{"compound": "bare Si(100), with buckled dimers (p(2×2))", "system": "reaction GaMe3 → GaMe2* + Me* (dissociative adsorption), 1.18 nm² cell", "method": "r2SCAN+rVV10", "remark": "its k-points omit Γ, so the gap may be too wide", "highest occupied level of the slab (before the step, relative to vacuum) [eV]": -5.34, "lowest unoccupied level of the slab (before the step, relative to vacuum) [eV]": -4.90}
{"compound": "amorphous SiO2 with 4.1 F per nm²", "system": "1.45 nm² cell", "method": "r2SCAN+rVV10", "remark": "one edge is a state of the slab's back; one patch of a glass that a learned potential made", "highest occupied level of the slab (relative to vacuum) [eV]": -9.01, "lowest unoccupied level of the slab (relative to vacuum) [eV]": -2.44}
{"compound": "hydroxylated monoclinic HfO2(-111), with 2.3 terminal OH and 2.3 bridging OH per nm², after adsorbing 1.5 HF per nm²", "system": "1.31 nm² cell", "method": "HSE06//r2SCAN+rVV10", "highest occupied level of the slab (relative to vacuum) [eV]": -7.42, "lowest unoccupied level of the slab (relative to vacuum) [eV]": -1.48}
{"compound": "amorphous Si3N4 surface terminated with 4.3 NH2 and 4.3 NH per nm²", "system": "etch step (*N)2(*NH)Si(NH2) + HF(g) + NH3(g) → (*N)2(*NH)SiF + NH3(g) + NH3(g) (HF replacing NH2, with NH3 as the proton's relay), at the Si that starts bonded to N at 1.71, N at 1.71, N at 1.81 and N at 1.85 Å, whose 1.71 Å bond breaks, 1.16 nm² cell", "method": "r2SCAN+rVV10", "remark": "its edge-sharing tetrahedra may be unusually reactive; one patch of a glass that a learned potential made; one site of one small amorphous model; the surface is metastable, as it has a lower form", "highest occupied level of the slab (after the step, with any gaseous product gone, relative to vacuum) [eV]": -4.86, "lowest unoccupied level of the slab (after the step, with any gaseous product gone, relative to vacuum) [eV]": -0.98, "change in the cell's outward dipole (after the step, with any gaseous product gone, from the surface before the step) [e Å]": -0.24}